DFT results

| crystal | symmetry | theory | result |
|---|---|---|---|
| Cs2AgMg2F7 | I4/mmm | DFT (r2SCAN) | average Bader volume per Cs atom 31.5 Å^3; average Bader volume per Ag atom 19.0 Å^3; average Bader volume per Mg atom 4.5 Å^3; average Bader volume per F atom 13.8 Å^3 |
| Na2AgSnCl6 | R3 | r²SCAN+rVV10 | average Bader volume per Na atom 9.4 Å^3; average Bader volume per Ag atom 18.6 Å^3; average Bader volume per Sn atom 17.1 Å^3; average Bader volume per Cl atom 31.9 Å^3 |
| Hf2Ti3TaN6 | C2/m | DFT (r2SCAN) | average Bader volume per Hf atom 10.4 Å^3; average Bader volume per Ti atom 8.1 Å^3; average Bader volume per Ta atom 11.2 Å^3; average Bader volume per N atom 11.5 Å^3 |
| Ni4InSi | Pmc21 | DFT (r2SCAN) | average Bader volume per Ni atom 11.9 Å^3; average Bader volume per In atom 14.7 Å^3; average Bader volume per Si atom 11.0 Å^3 |
| KYCuBr6 | C2 | r²SCAN+U+rVV10 | average Bader volume per K atom 22.2 Å^3; average Bader volume per Y atom 14.8 Å^3; average Bader volume per Cu atom 12.4 Å^3; average Bader volume per Br atom 39.7 Å^3 |
| Mo2TeSe2S | P3m1 | r²SCAN+rVV10 | average Bader volume per Mo atom 14.1 Å^3; average Bader volume per Te atom 27.4 Å^3; average Bader volume per Se atom 24.3 Å^3; average Bader volume per S atom 22.4 Å^3 |
| CaGe(SO4)3 | R3c | DFT (r2SCAN) | average Bader volume per Ca atom 12.7 Å^3; average Bader volume per Ge atom 6.1 Å^3; average Bader volume per S atom 3.4 Å^3; average Bader volume per O atom 15.1 Å^3 |
| ordered AuGa0.5Al0.5 | P21/c | DFT (r2SCAN) | average Bader volume per Au atom 25.8 Å^3; average Bader volume per Ga atom 16.4 Å^3; average Bader volume per Al atom 7.0 Å^3 |
| MgCu5 | P-62m | DFT (r2SCAN) | average Bader volume per Mg atom 5.2 Å^3; average Bader volume per Cu atom 13.9 Å^3 |
| hydrogen iodide | C2/c | r²SCAN+rVV10 | average Bader volume per H atom 7.6 Å^3; average Bader volume per I atom 47.8 Å^3 |
| HgNpSnBr6 | P312 | r²SCAN+rVV10 | average Bader volume per Hg atom 41.8 Å^3; average Bader volume per Np atom 19.9 Å^3; average Bader volume per Sn atom 23.6 Å^3; average Bader volume per Br atom 41.0 Å^3 |
| HfFeCo2 | R-3m | DFT (r2SCAN) | average Bader volume per Hf atom 13.9 Å^3; average Bader volume per Fe atom 12.6 Å^3; average Bader volume per Co atom 13.5 Å^3 |
| Sc12TiAl3 | P4/mmm | DFT (r2SCAN) | average Bader volume per Sc atom 16.7 Å^3; average Bader volume per Ti atom 38.1 Å^3; average Bader volume per Al atom 36.7 Å^3 |
| NbCoGa5 | P4/mmm | DFT (r2SCAN) | average Bader volume per Nb atom 15.5 Å^3; average Bader volume per Co atom 13.1 Å^3; average Bader volume per Ga atom 15.5 Å^3 |
| C17H16O3 | P-1 | r²SCAN+rVV10 | average Bader volume per C atom 10.2 Å^3; average Bader volume per H atom 6.3 Å^3; average Bader volume per O atom 15.0 Å^3 |
| Pr3ReO7 | Cmcm | DFT (r2SCAN) | average Bader volume per Pr atom 17.0 Å^3; average Bader volume per Re atom 10.3 Å^3; average Bader volume per O atom 13.8 Å^3 |
| ScInSnF6 | P3m1 | r²SCAN+rVV10 | average Bader volume per Sc atom 8.3 Å^3; average Bader volume per In atom 26.6 Å^3; average Bader volume per Sn atom 23.0 Å^3; average Bader volume per F atom 15.2 Å^3 |
| Sc8Ga2Si | C2/m | DFT (r2SCAN) | average Bader volume per Sc atom 15.9 Å^3; average Bader volume per Ga atom 35.1 Å^3; average Bader volume per Si atom 36.7 Å^3 |
| ordered YSb0.8P0.2 | I4/mmm | r²SCAN+rVV10 | average Bader volume per Y atom 16.5 Å^3; average Bader volume per Sb atom 41.1 Å^3; average Bader volume per P atom 35.5 Å^3 |
| Mn2GeO4 | Imma | r²SCAN+U | average Bader volume per Mn atom 9.6 Å^3; average Bader volume per Ge atom 8.0 Å^3; average Bader volume per O atom 13.2 Å^3 |
| BaAg6Si2 | P4/mmm | DFT (r2SCAN) | average Bader volume per Ba atom 24.6 Å^3; average Bader volume per Ag atom 19.0 Å^3; average Bader volume per Si atom 20.0 Å^3 |
| V2NiGa | Immm | DFT (r2SCAN) | average Bader volume per V atom 11.2 Å^3; average Bader volume per Ni atom 14.3 Å^3; average Bader volume per Ga atom 14.6 Å^3 |
| Ba4ZrSe6 | R-3c | r²SCAN+rVV10 | average Bader volume per Ba atom 28.0 Å^3; average Bader volume per Zr atom 13.5 Å^3; average Bader volume per Se atom 37.0 Å^3 |
| BaMg4Pd | Pmma | DFT (r2SCAN) | average Bader volume per Ba atom 33.1 Å^3; average Bader volume per Mg atom 17.8 Å^3; average Bader volume per Pd atom 54.9 Å^3 |
| Ba5Cd2Sb4O2 | C2/m | r²SCAN+rVV10 | average Bader volume per Ba atom 27.2 Å^3; average Bader volume per Cd atom 23.6 Å^3; average Bader volume per Sb atom 40.9 Å^3; average Bader volume per O atom 18.2 Å^3 |
| Y2Cu2Sn | Cmmm | DFT (r2SCAN) | average Bader volume per Y atom 16.4 Å^3; average Bader volume per Cu atom 19.7 Å^3; average Bader volume per Sn atom 33.8 Å^3 |
| K4NiP2S8 | P-1 | r²SCAN+rVV10 | average Bader volume per K atom 21.4 Å^3; average Bader volume per Ni atom 13.9 Å^3; average Bader volume per P atom 10.4 Å^3; average Bader volume per S atom 31.8 Å^3 |
| NaCeSn2Br8 | P2/m | r²SCAN+U | average Bader volume per Na atom 10.1 Å^3; average Bader volume per Ce atom 21.4 Å^3; average Bader volume per Sn atom 24.1 Å^3; average Bader volume per Br atom 42.2 Å^3 |
| Sr2Cu2Ga | Immm | DFT (r2SCAN) | average Bader volume per Sr atom 21.4 Å^3; average Bader volume per Cu atom 24.5 Å^3; average Bader volume per Ga atom 28.9 Å^3 |
| Na2Pd(OH)6 | P-3 | r²SCAN+rVV10 | average Bader volume per Na atom 8.0 Å^3; average Bader volume per Pd atom 11.0 Å^3; average Bader volume per O atom 15.1 Å^3; average Bader volume per H atom 2.0 Å^3 |
| CaPd2Ge2 | P4/nmm | DFT (r2SCAN) | average Bader volume per Ca atom 13.9 Å^3; average Bader volume per Pd atom 21.3 Å^3; average Bader volume per Ge atom 18.6 Å^3 |
| Ti2TcRu | Fm-3m | DFT (r2SCAN) | average Bader volume per Ti atom 9.3 Å^3; average Bader volume per Tc atom 19.5 Å^3; average Bader volume per Ru atom 20.1 Å^3 |